Calculated properties

Pt$_{2}$B(010) slab [Fddd], 4.3 Å slab by PBEsol → electron work function 5.7 eV
Ti$_{2}$NbSb(110) slab [P4/mmm], 12.2 Å slab by LDA (remark: doubtful: it includes the strain energy of another functional's geometry) → surface energy γ 1.6 J m-2
Sc$_{3}$BiSe$_{4}$TeS [Cm] by rev-vdW-DF2 → E$_{f}$ -1.3 eV/atom
GaAlSe$_{3}$ [Cmc2$_{1}$], sheet, 2L by TASK → ionization potential (IP) 6.5 eV
ZrTi$_{2}$PdO [I4/mcm] by r2SCAN → lattice parameter a 5.626 Å, c 9.267 Å
PbTe$_{3}$ [P4/nmm], Se$_{Te}$ (next to 6 Te), 1 in every 24 substituted by r2SCAN → lattice volume change on a per-atom basis -0.532 %
Cd2Zn3Se5 [I-4m2], Ga substituting for Zn (site 1 of 2), 1 in 9 by HSE06 (remark: doubtful: it includes the strain energy of another functional's geometry) → ΔE$_{sub}$ 1.6 eV
K$_{2}$TaSnO$_{6}$ [Fm$\bar{3}$m], neutral Sn$_{K}$, 30-atom supercell, elemental reference states by MACE-MPA-0 (machine-learned potential) → formation energy -1.5 eV
RuAuZn$_{2}$ [P4/mmm], neutral Zn$_{Au}$, simulation box of 32 atoms by optB88-vdW → mean density of states in a window of roughly ±0.4 eV centred on E$_{F}$ 0.399 states/eV per atom
MoRu$_{2}$Si(110) slab [P4/mmm], 4.0 Å slab by r2SCAN → surface energy γ 2.6 J m-2
NiMoF6 [R-3] by TASK → maximum site-projected spin moment 1.790 μB
ordered InP$_{0.5}$As$_{0.5}$(010) slab [Pmc2$_{1}$], 14.6 Å slab by optB86b-vdW (remark: doubtful: it includes the strain energy of another functional's geometry) → surface energy γ 0.6 J m-2
La$_{2}$Pd$_{2}$Sn, (100) film, roughly 12 angstroms thick, using the ordered phase's crystallographic axes by v2-sregTM → electron work function 2.7 eV
Sr$_{3}$SSe$_{2}$ [P$\bar{3}$m1] by HSE06 → calculated largest E$_{g}$ near the Fermi energy 3.137 eV, calculated energy gap between occupied and unoccupied states 3.137 eV
Ca$_{2}$SnO$_{4}$ [Pbam], Zn$_{Ca}$, 1 in every 8 substituted by HSE06 → calculated largest E$_{g}$ near the Fermi energy 4.201 eV, calculated energy gap between occupied and unoccupied states 4.201 eV; vs experiment: undoped Ca2SnO4 (Pbam): band gap = 5.05 eV
Sr$_{3}$V$_{2}$O$_{8}$ [R$\bar{3}$m], Br$_{O}$ (2-fold site), 1 in every 16 substituted by r2SCAN+rVV10 → net spin magnetization integrated over the cell 1 μB, maximum site-projected spin moment 0.740 μB